Simulation summary

Calculations on As$_2$Cu$_2$KNa$_3$ (Pm) with r²SCAN with spin–orbit coupling yield a spin splitting of the valence band of 0.00 meV, a coefficient α of the SOC-induced valence-band spin splitting of 0.09 eV Å, a conduction-band spin splitting of 0.00 meV and a spin-splitting coefficient α for conduction electrons of 0.14 eV Å.
With r²SCAN+rVV10, we obtain for C$_6$H$_{12}$F$_6$N$_2$OSi (P2$_1$) a mean N Bader volume of 12.8 Å³, a mean H Bader volume of 3.3 Å³, a mean Si Bader volume of 2.3 Å³, a mean C Bader volume of 10.7 Å³, a mean O Bader volume of 18.5 Å³ and a mean F Bader volume of 14.8 Å³.
With r²SCAN, we obtain for AgCa$_2$Cu$_3$Sb$_4$ (P$\bar{4}$m2) an electronic density of states at the Fermi level N(E$_F$) of 0.25 per eV per atom.
Calculations on SrU2S5 (P21/c) with r²SCAN shifted to the HSE06 gap yield a refractive index at 18° from [001] at a wavelength of 589 nm of 2.39, a refractive index n at 18° from [100] (λ = 589 nm) of 3.10 and a refractive index for 589 nm light polarised parallel to the b-axis of 2.97.
With HSE06, we obtain for As$_2$Ba$_4$Se (Fd$\bar{3}$m) a calculated band gap of 1.6 eV.
With r²SCAN+rVV10, we obtain for CmHBr2 (P63/mmc) a m*$_{DOS}$ (electrons) of 13 m_e, a N$_C$ (300 K) of 1.1e+21 per cm³, an E(next same-spin CB) − E(lowest CB) of 0.00 eV, an effective hole mass of 1.4 m_e, a m$_h$* (DOS) of 1.5 m_e and an effective density of states at the valence band edge at 300 K of 4.5e+19 per cm³.
Calculations on Cl$_6$MgNaV (P$\bar{3}$1c) with HSE06 yield a maximum absolute site-projected moment within V spheres of 1.76 μ_B.
With r²SCAN, we obtain for CsO$_6$UV (P2$_1$/c) a valence-band separation E$_{v1}$ − E$_{v2}$ of 0.00 eV.